Q: What does DFT (PBEsol) give for the (110) surface of TiTaSi4 (F222) (4.1 Å film)?
A: The surface energy is 2.19 J m⁻².

Task: estimate the DFT (PBEsol) result for the SnSi₂(100) surface (I4/mmm, no. 139) (5.0 Å thin film).
Answer: surface energy 0.56 J m⁻²

Q: What does DFT (PBE) give for the (100) facet of barium selenite (BaSeO₃) (P2₁/m, no. 11) (8.9 Å thin film) (remark: doubtful: it includes the strain energy of another functional's geometry)?
A: The surface energy is 0.47 J m⁻².

Q: What does r2SCAN+rVV10 give for the (110) facet of chromium tantalate (CrTaO₄) (I4₁md, no. 109) (7.0 Å thin film) (remark: doubtful: it includes the strain energy of another functional's geometry)?
A: The surface energy is 1.71 J m⁻².

Q: What does PET-OMAD-S (machine-learned potential) give for the HgZnSe₂(112̄0) surface (P3m1, no. 156) (8.3 Å thin film)?
A: The surface energy is 0.19 J m⁻².

Task: estimate the PET-OMat-S (machine-learned potential) result for the Pt₂In₃Al(010) surface (Cmmm, no. 65) (6.3 Å thin film).
Answer: surface energy 0.93 J m⁻²

Task: estimate the DFT (PBEsol) result for the tetragonal BaCu₂S₂(100) surface (5.8 Å thin film).
Answer: surface energy 0.87 J m⁻²

Task: estimate the DFT (PBE) result for the (11-20) surface of HfMoCN (P3m1) (4.4 Å film) (remark: doubtful: it includes the strain energy of another functional's geometry).
Answer: surface energy 2.70 J m⁻²

Task: estimate the PET-OMAD-S (machine-learned potential) result for the (110) surface of alpha-WB (I41/amd) (6.6 Å film).
Answer: surface energy 2.56 J m⁻²

Q: What does r2SCAN+D3(BJ) give for the θ-Al₂Cu(101) surface (I4/mcm, no. 140) (9.4 Å thin film) (remark: doubtful: it includes the strain energy of another functional's geometry)?
A: The surface energy is 1.53 J m⁻².

Task: estimate the PET-MAD-S 1.6 (machine-learned potential) result for the (010) surface of FeB-type HfSi (Pnma) (5.7 Å film).
Answer: surface energy 2.02 J m⁻²

Task: estimate the r2SCAN+D4 result for the (010) surface of BiSb3Se2Te4 (Cm) (8.4 Å film) (remark: doubtful: it includes the strain energy of another functional's geometry).
Answer: surface energy 0.36 J m⁻²